DFT results

When CoNiCu (P4mm, tetragonal) is calculated with SevenNet-0 (machine-learned potential), the G_VRH is 56.06 GPa, the E_Hill is 152.9 GPa, the C11 is 286.7 GPa, the C12 is 118.1 GPa, the C13 is 156.5 GPa and the C33 is 250.0 GPa.
We ran MACE-MPA-0 (machine-learned potential) on ScLaRu2Sn2 (P4mm, tetragonal) and found that its G_VRH is 18.11 GPa, its E_Hill is 49.35 GPa, its C11 is 119.2 GPa, its C12 is 51.50 GPa, its C13 is 37.02 GPa and its C33 is 71.72 GPa.